{"formula": "low-density a-InGaZnO4 model with ρ = 5.53 g·cm⁻³", "case": "In atom (bonded to 6 O at 2.11 to 2.30 Å), undefected host, quenched structure no. 2", "xc": "HSE06 on r2SCAN geometries", "remark": "such values missed their lab check, which had only other elements; a learned potential made the glass", "C_Q (e²qQ/h) of ¹¹⁵In [MHz]": -133}
{"formula": "alpha-quartz SiO2", "sg": "P3221", "case": "interstitial Ag, net spin 1 μB at charge 0 and 0 μB at charge -1, in a metastable form at charge 0", "xc": "r2SCAN + one-dimensional multiphonon theory with HSE06 coupling", "remark": "one charge is never the lowest (negative U); other routes probably dominate; such values missed their lab check badly, and real capture can be far faster", "direct multiphonon-emission cross section for conduction-band electron capture at 300 K, q = 0 [cm²]": 2.8e-23}